Computed values

crystal  symmetry  case  method  average DOS within approximately ±0.4 eV of the Fermi level [states/eV per atom]
MgTiTa intermetallic  No. 129  W_Ta, 1/8 substitution  MS1  0.912